Calculated properties

crystal & symmetry & method & square root of the per-axis mean-square displacement (MSD) of Ga at 0 K [Å] & square root of the per-axis mean-square displacement (MSD) of P at 0 K [Å] & square root of the per-axis mean-square displacement (MSD) of O at 0 K [Å] & square root of the per-axis mean-square displacement (MSD) of S at 0 K [Å] \\
\hline
GaPO$_{3}$S & P1 & r2SCAN meta-GGA & 0.043 & 0.044 & 0.061 & 0.060 \\